Q: What does r2SCAN give for an As substitutional on Al in sapphire (Al₂O₃) (charge state q = 0)?
A: The off-center displacement of As is 0.11 Å.

Task: estimate the r2SCAN result for As on N's site in wurtzite AlN (P63mc) (neutral).
Answer: off-center displacement of As 0.05 Å